Calculated properties

SCAN+rVV10 predicts that a (001)-oriented slab of CaRhSn2 (approx. thickness 15 Å, Ga instead of the outermost Sn) has a work function of 4.2 eV.